First-principles data

Task: estimate the hybrid DFT (HSE06) result for a (010)-oriented Cu2CdSnSeS3 surface (space group No. 8) (top layer CuS, then CuS, from the bulk band edges).
Answer: conduction band minimum below the vacuum level 5.20 eV

Task: estimate the DFT (r2SCAN) result for the (101) surface of TlTaS3 (space group Pnma) (ending in Tl (out of TlS2) over S, Tl, 2 S (out of TlS2) and Ta).
Answer: outward displacement of the outermost Tl atoms relative to the slab centre -0.49 Å

Q: What does hybrid DFT (HSE06) give for a (310)-oriented cation-ordered rock-salt Li3NbO4 surface (top layer LiO (out of Li3NbO4), then half a plane of Li4O4, Li2NbO3 (out of Li3NbO4) and Li2NbO3, from the bulk band edges)?
A: The conduction band minimum below the vacuum level is 1.77 eV.

Q: What does r2SCAN+U give for a (010)-oriented SrCaCoF7 surface (space group No. 62) (top layer F, then F and SrCaCoF3)?
A: The average surface energy of the two slab faces is 0.40 J/m^2, the position of filled surface states above the valence band edge is 0.55 eV and the directionally averaged mean tensile surface stress f is 0.7 N/m.

Q: What does r2SCAN with HSE06 band edges give for an oxygen-on-nitrogen antisite (ON) in Zn2GaO2N (space group No. 36)?
A: The (0/+) donor level above the valence band is 2.61 eV and the (0/+) donor level below the conduction band is 0.03 eV.

Q: What does hybrid DFT (HSE06) give for a (100)-oriented maricite-type AgMgVO4 surface (top layer half a plane of Mg, then 3 O, from the bulk band edges)?
A: The E_vac − E_VBM is 6.35 eV.

Task: estimate the r2SCAN+rVV10 with HSE06 band edges result for indium at the cadmium position (InCd) in CdCON2H4Cl2 (space group No. 2) (at the chemical potentials of the host's decomposition phases) (remark: further charges may be stable).
Answer: ΔHf (EF = E_VBM + Eg/2) 0.72 eV

Task: estimate the r2SCAN with HSE06 band edges result for La vacancy in La2Ti2O7 (space group P21) (site 2a at 0.23 0.59 0.4, in the growth that favours it most) (remark: further charges may be stable).
Answer: defect formation energy ΔHD,q (q = +3, EF = EV) 2.66 eV, defect formation energy ΔHD,q (q = +2, EF = EV) 3.10 eV, defect formation energy ΔHD,q (q = +1, EF = EV) 4.04 eV, defect formation energy ΔHD,q (q = 0, EF = EV) 5.09 eV, defect formation energy ΔHD,q (q = -1, EF = EV) 6.07 eV and defect formation energy ΔHD,q (q = -3, EF = EV) 8.43 eV

Q: What does DFT (r2SCAN) give for a random alloy of Ba0.5Sr0.5MoO4 (space group I41/a)?
A: The volume is 15.7 Å3/atom.

Q: What does DFT (r2SCAN) give for P in dilute solid solution in Ru2Si (space group No. 62) (remark: it replaces Si)?
A: The enthalpy of dissolution per solute atom at saturation is 0.05 eV and the ΔV on adding the solute is -0.6 Å³ per solute atom.

Task: estimate the DFT (r2SCAN) result for a (111)-oriented NbCoRuPt surface (space group No. 47) (top layer NbCoRuPt, then NbCoRuPt).
Answer: μ_loc (topmost Co atoms) 1.83 μB

Task: estimate the r2SCAN with HSE06 band edges result for lithium at the magnesium position (LiMg) in Bi6MgO8(SO4)2 (space group No. 5).
Answer: PL FWHM (300 K, electron capture, initial charge 0) 0.61 eV

Q: What does RPA+ on HSE06's orbitals give for N migration by the interstitial mechanism in AlAs (zinc-blende, charge 0, unpaired electrons: 1) (remark: The program warned of lost_moment)?
A: The migration energy Em for 3D transport is 1.72 eV.

Q: What does r2SCAN+rVV10 with HSE06 band edges give for O on Sb's site in CdAlSbTe (space group R3m)?
A: The spectral width of the emission at T = 300 K (h⁺ capture, initial q = 0) is 0.42 eV.

Task: estimate the r2SCAN with HSE06 band edges result for chlorine at the sulfur position (ClS) in CuBS2 (space group No. 122).
Answer: unpaired-electron count n_unp at a net charge of +1 0.00, unpaired-electron count n_unp at a net charge of 0 1 and unpaired-electron count n_unp at a net charge of -1 0.00

Task: estimate the DFT (r2SCAN) result for a (010)-oriented DyMnB4 surface (space group No. 55) (top layer 2 B, then Dy) (remark: 4f moments left out).
Answer: μ_loc (topmost Mn atoms) 2.18 μB

Q: What does DFT (r2SCAN) give for RbMg4Mn6O15 (space group No. 229)?
A: The minimum Mn–O interatomic distance is 1.91 Å, the minimum Mg–O interatomic distance is 2.08 Å and the minimum Rb–O interatomic distance is 3.16 Å.

Task: estimate the DFT (r2SCAN) result for Al and Ga on each other's sites in CuAu-ordered GaAlAs2 (space group P-4m2) (charge: 0).
Answer: defect formation energy E_form of a closely spaced antisite pair -0.01 eV

Task: estimate the DFT (r2SCAN) result for a (010)-oriented ScGe surface (space group No. 63) (top layer Sc, then Ge).
Answer: workfunction 2.78 eV

Q: What does r2SCAN+rVV10 with HSE06 band edges give for a scandium-on-yttrium antisite (ScY) in YSc2In3Se6 (space group No. 12) (under the most favorable growth conditions for the defect)?
A: The defect formation energy ΔHD,q (q = 0, EF = EV) is 0.00 eV.

Q: What does hybrid DFT (HSE06) give for a (001)-oriented LaAuSe2 surface (space group No. 57) (top layer half a plane of AuSe, then LaSe, from the bulk band edges)?
A: The E_vac − E_VBM is 6.07 eV.

Q: What does hybrid DFT (HSE06) give for the fluorine-vacancy pair (FO–VAl) in sapphire (Al2O3) (remark: F_O–v_Al(+3) can rearrange into a lower defect; the host may rearrange around F_O–v_Al(+3); v_Al(+2) can rearrange into a lower defect; the host may rearrange around v_Al(+2); v_Al can rearrange into a lower defect)?
A: The complex binding energy (positive = bound) for (F_{O}–V_{Al})[3+] from F_{O}[+] + V_{Al}[2+] is 0.28 eV.

Task: estimate the DFT (r2SCAN) result for a (010)-oriented MgZr3PdPt2In2 surface (space group No. 38) (top layer Zr, then Pt).
Answer: outward displacement of the outermost Zr atoms relative to the slab centre -0.27 Å

Q: What does DFT (r2SCAN) give for a (010)-oriented Ag3F8 surface (space group No. 14) (top layer F, then Ag and F)?
A: The surface energy per unit area is 0.39 J/m^2.